Simulation summary

IrBO3 (R-3c) by hybrid DFT (HSE06) -> E_f -1.56 eV per atom
Sn4InSb7 (P-3m1) by r2SCAN+rVV10 -> E_f 0.00 eV per atom
NbZr2Sc5P8 (R3m) by DFT (r2SCAN) -> E_f -1.53 eV per atom
C8F (P-6m2) by DFT (r2SCAN) -> E_f -0.06 eV per atom
InSb2 (P-3m1) by DFT (r2SCAN) -> E_f 0.01 eV per atom
SnTi4PbSr2O12 (Imm2) by DFT (r2SCAN) -> E_f -2.98 eV per atom
Au3Y3Sb4 (I-43d) by DFT (r2SCAN) -> E_f -0.93 eV per atom
ZnMg5Sb2As2 (P3m1) by DFT (r2SCAN) -> E_f -0.54 eV per atom
Ga2AgSbS2 (Cmc2_1) by DFT (r2SCAN) -> E_f -0.43 eV per atom
Nb3HfO6 (R-3) by hybrid DFT (HSE06) -> E_f -2.79 eV per atom
Ga2Mn6Na3As6Te2 (P-3m1) by DFT (r2SCAN) -> E_f -0.51 eV per atom
Al2HgTe4 (I-4) by r2SCAN+rVV10 -> E_f -0.45 eV per atom